{"formula": "Si2GeSn", "sg": "P-6m2", "case": "+2.4% biaxial strain in the (0001) plane", "xc": "GFN1-xTB (tight binding)", "strain energy per atom [meV/atom]": 10.62, "average in-plane stress (tensile positive) [GPa]": 2.801}
{"formula": "orthorhombic scandium tantalate", "sg": "Cmmm", "xc": "MACE-MPA-0 (machine-learned potential)", "Voigt–Reuss–Hill shear modulus [GPa]": 89.82, "VRH-averaged elastic modulus E [GPa]": 232.3, "Poisson's ratio (Voigt–Reuss–Hill average)": 0.293, "polycrystalline longitudinal elastic wave velocity v_l [km/s]": 6.824, "v_t (polycrystal) [km/s]": 3.691, "elastic Debye temperature θ_D [K]": 533.2}
{"formula": "tetragonal Co2NiFe", "sg": "I4/mmm", "xc": "EAM (force field)", "remark": "without LO-TO splitting", "ω_max(Γ) [cm^-1]": 312}
{"formula": "Hf3Ta3BC5", "sg": "Cm", "case": "+0.8% biaxial strain in the (001) plane", "xc": "PET-OMat-S (machine-learned potential)", "volume per atom [Å³ per atom]": 12.1}
{"formula": "trigonal Hg3S2Se", "sg": "P3m1", "xc": "MACE-MPA-0+D3(BJ) (machine-learned potential)", "E_f [eV atom⁻¹]": -0.20}
{"formula": "TaSbO5", "sg": "I4mm", "xc": "DFT (PBE)", "volume per atom [Å³ per atom]": 18.8}
{"formula": "orthorhombic Ru2Co2PdNi3", "sg": "Pmm2", "case": "in the unit cell of Fe2Co2PdNi3", "xc": "DFT (PBEsol)", "mean density of states in a window of roughly ±0.2 eV centred on E_F [states/eV per atom]": 1.574, "DOS spin polarization near E_F [%]": -11.54, "largest on-site spin moment [Bohr magnetons]": 1.178}
{"formula": "trigonal bismuth trioxide", "sg": "P-3m1", "case": "at a pressure of 3 GPa", "xc": "HSE06@PBE", "calculated minimum direct band gap [eV]": 2.454, "experiment": "Bi2O3 (β, tetragonal, P-421c) at ambient pressure: band gap = 2.58 eV"}
{"formula": "monoclinic In6AlAs7", "sg": "Cm", "case": "[100] axis strained by +1.6%, remaining dimensions unchanged", "xc": "r2SCAN meta-GGA", "average nearest-neighbor distance [angstrom]": 2.602, "minimum distance from In to its nearest neighbors [angstrom]": 2.642, "maximum first-shell bond length around indium [angstrom]": 2.675}
{"formula": "tetragonal Cu2InAlSe4", "sg": "I-4", "case": "-1.5% strain applied along the [100] axis", "xc": "DFT (PBEsol)", "strain energy per atom [meV/atom]": 0.717, "uniaxial stress (+ tensile, − compressive) [GPa]": -0.643}
{"formula": "tetragonal La2ScAlO6", "sg": "P4/mmm", "xc": "DFT (PBEsol)", "remark": "doubtful", "direction-averaged hole mass m_h (harmonic mean) [m_0]": 0.997}
{"formula": "YIn2AlO6", "sg": "R3", "case": "+1.6% uniaxial strain along [0001], other dimensions held", "xc": "DFT (PBEsol)", "direction-averaged hole mass m_h (harmonic mean) [m_0]": 2.248, "strain energy per atom [meV/atom]": 1.946, "uniaxial stress (+ tensile, − compressive) [GPa]": 3.777}
{"formula": "antifluorite lithium telluride", "xc": "GW (G0W0@PBE)", "calculated minimum direct band gap [eV]": 4.527}
{"formula": "hexagonal ZrTiN2", "sg": "P-6m2", "case": "-0.75% isotropic strain within the (0001) plane", "xc": "DFT (PBEsol)", "lattice parameter along the a axis [angstrom]": 3.025, "cell length c [angstrom]": 5.274, "ρ_calc [g/cm³]": 6.638, "average nearest-neighbor distance [angstrom]": 2.168, "minimum distance from Ti to its nearest neighbors [angstrom]": 2.146, "maximum first-shell bond length around titanium [angstrom]": 2.146}
{"formula": "orthorhombic MoW2", "sg": "Fmmm", "xc": "PW91", "remark": "doubtful", "⟨v_F⟩ [10⁵ m/s]": 7.876}
{"formula": "rhombohedral Li2VNbO6", "sg": "R3", "xc": "r2SCAN meta-GGA", "direction-averaged hole mass m_h (harmonic mean) [m_0]": 2.057}
{"formula": "tetragonal yttrium niobate", "sg": "I-4m2", "xc": "r2SCAN meta-GGA", "direction-averaged hole mass m_h (harmonic mean) [m_0]": 2.857}
{"formula": "monoclinic Sn2Ge3Si3", "sg": "Cm", "xc": "GFN1-xTB (tight binding)", "incompressibility [GPa]": 74}
{"formula": "Rb2Mn3O7", "sg": "P-421m", "xc": "PBE+U", "largest on-site spin moment [Bohr magnetons]": 4.480}
{"formula": "monoclinic Ti2IrPdSi4", "sg": "Pm", "case": "biaxially strained by +3% in the (001) plane, cell otherwise fixed", "xc": "DFT (PBE)", "calculated electronic band gap [eV]": 0.00}
{"formula": "orthorhombic Co2TiRuSi8", "sg": "Pmm2", "xc": "r2SCAN meta-GGA", "E_f [eV atom⁻¹]": -0.33}
{"formula": "RuFeGa2", "sg": "P4/mmm", "case": "at 6 GPa", "xc": "PW91", "remark": "doubtful", "magnetic moment [μB/atom]": 0.26}
{"formula": "wurtzite gallium(III) nitride", "case": "+1% isotropic strain within the (0001) plane", "xc": "DFT (PBE)", "average electron effective mass [m_0]": 0.15, "experiment": "unstrained GaN (P63mc): electron mass = 0.2 m_e"}
{"formula": "Au2SnSe3", "sg": "Imm2", "xc": "DFT (PBE)", "calculated electronic band gap [eV]": 0.00}